crystal & case & theory & remark & N-Ti bond length (min) [angstrom] & max. N-Ti bond distance [angstrom] & substrate–adsorbate bond distance d(N–Al) [angstrom] \\
\hline
bare TiN(100) & surface N atom (bonded to 5 Ti, and to Al of the adsorbate; level with the adsorbate-free surface's top heavy atom) beside the adsorbed product of the step AlMe2Cl → AlMeCl* + Me*, coverage 0.86 per nm² & r2SCAN+rVV10 & the program warned about the relaxation's electronic state; the product may have lower forms & 2.12 & 2.26 & 1.95 \\